Computed values

compound	symmetry	system	method	result
Ga2Te2BrI	Cm	-	r2SCAN+D3(BJ)	lowest optical phonon at the zone centre (negative if imaginary) 33.44 cm⁻¹
MgTiF6	Fm-3m	-	DFT-PBEsol	calculated smallest direct gap 4.715 eV
CaNi4S4O4	C2/m	-	DFT (LDA)	density of states within about 0.4 eV of the Fermi level 0.492 states/eV per atom
2H-NbSe2	-	+1.5% shear strain between [1-100] and [0001]	rVV10	density of states within about 0.2 eV of the Fermi level 1.012 states/eV per atom; energy relative to the unstrained cell 0.085 meV/atom; shear stress 0.074 GPa